Calculated properties

r²SCAN on HSE06 geometries gives Pt_Sn in rutile SnO2 (charge +1, spin 1/2, about D2h symmetry, nucleus: Pt with 6 O at 1.94 to 2.00 Å, part of the defect and with the most spin) (remark: transition-metal guests' couplings missed their lab check; much of the isotropic part may be the PAW potential's error; the orbital term is left out, and may be large; in a test radical the isotropic part was over 25% off the all-electron value) an isotropic ¹⁹⁵Pt hyperfine coupling constant A_iso of -389 MHz.

HSE06 hybrid DFT predicts that interstitial Pt in alpha-Al2O3 (space group R-3c) (charge +1, spin 1/2, about C1 symmetry, nucleus: Pt with 5 O at 2.02 to 2.31 Å and 1 Al at 2.19 Å, part of the defect and with the most spin) (remark: transition-metal guests' couplings missed their lab check; much of the isotropic part may be the PAW potential's error; the orbital term is left out, and may be large) has an isotropic ¹⁹⁵Pt hyperfine coupling constant A_iso of -2285 MHz.

HSE06 hybrid DFT gives Pt on Hf's site in HfZrO4 (space group Pc) (polar orthorhombic phase, Hf and Zr in alternate (001) planes, charge +1, spin 1/2, about C1 symmetry, nucleus: Pt with 6 O at 1.92 to 2.06 Å, part of the defect, 1.92 Å from the atom with the most spin) (remark: transition-metal guests' couplings missed their lab check; much of the isotropic part may be the PAW potential's error; the orbital term is left out, and may be large) an isotropic ¹⁹⁵Pt hyperfine coupling constant A_iso of -539 MHz.